## Co substituting for Ti at the (011) twin boundary in C54 TiSi2, one solute atom per 1.13 nm², with a the shortest axis and c the longest
DFT (PBEsol) results
remark: not checked against measurements
impurity segregation energy at the most favourable site with respect to a substitutional lattice site in bulk TiSi$_{2}$ (negative = exothermic): 0.04 eV